Calculated properties

DFT (PBE) predicts that HfNbSi2O8 (P2) has a cell volume per atom of 11.1 Å³/atom.

DFT (PBE) gives Ti3LaB (Pm-3m) (remark: doubtful) a DOS within ~0.2 eV of EF of 1.324 states/eV per atom.

DFT (PBEsol) predicts that Sr2TiPbO6 (Fm-3m) has a B0 of 153 GPa.

DFT (PBE) predicts that LuYO3 (P3m1) ((0001) plane strained biaxially by -1%) has a cell volume per atom of 13.3 Å³/atom.

Stillinger-Weber (force field) predicts that R8 elemental silicon (R-3) (-1% strain applied along the [0001] axis) has a lowest zone-center optical phonon frequency (negative if imaginary) of 127.3 1/cm.

DFT (PBEsol) gives ordered Cd0.5Hg0.5Se (R3m) a crystal density of 6.852 g/cm^3, a mean nearest-neighbour (NN) spacing of 2.640 Å, a lattice parameter along the a axis of 4.325 Å, a c lattice constant of 21.14 Å and an average distance from the Se site to its 4 nearest neighbors of 2.647 Å.

PBE+D3(BJ) predicts that HfPtS4 (P2/m) ((100) plane strained biaxially by +0.75%) has a hole eff. mass (directional harmonic avg.) of 0.595 mₑ, an elastic strain energy of 0.956 meV per atom and a direction-averaged in-plane stress σip (positive for tension) of 1.090 GPa.

r2SCAN meta-GGA gives bismuth antimonate (BiSbO4) (P-4m2) (at 15 GPa) a DOS within ~0.2 eV of EF of 0.049 states/eV per atom.

DFT (PBE) gives InSbTe2 (I4/mcm) (remark: doubtful) a DOS within ~0.2 eV of EF of 0.359 states/eV per atom.

PET-MAD-S 1.6 (machine-learned potential) gives ScGaAl2N4 (Pm) a cell volume per atom of 11.6 Å³/atom.

PBE+rVV10L predicts that CoNi3Ge2Si2 (P4mm) (+0.8% strain applied along the [001] axis) has a DOS within ~0.2 eV of EF of 0.220 states/eV per atom.

DFT (PBEsol) predicts that Cd5ZnO6 (P-3m1) (+3% biaxial strain in the (0001) plane) has a cell volume per atom of 12.8 Å³/atom.

PBE+D3 predicts that MgHgBr4 (P-4m2) has a computed smallest valence-to-conduction band gap at the same k-point of 2.210 eV.

r2SCAN meta-GGA predicts that chalcopyrite copper aluminium diselenide (I-42d) has a crystal density of 4.775 g/cm^3, a mean nearest-neighbour (NN) spacing of 2.407 Å, a lattice parameter along the a axis of 5.595 Å, a c lattice constant of 11.04 Å and an average distance from the Al site to its 4 nearest neighbors of 2.402 Å. When it is measured, the density is 4.7 g/cm³ (chalcopyrite) and a = 5.617, c = 10.92 Å (chalcopyrite, 298 K).

rVV10 predicts that ScB3N4 (P-6m2) has a DOS within ~0.2 eV of EF of 0.194 states/eV per atom.

DFT (PBEsol) predicts that LaY (R3m) ((0001) plane strained biaxially by -1.5%, remaining dimensions unchanged) has a DOS within ~0.2 eV of EF of 1.416 states/eV per atom, an elastic strain energy of 4.365 meV per atom and a direction-averaged in-plane stress σip (positive for tension) of -1.445 GPa.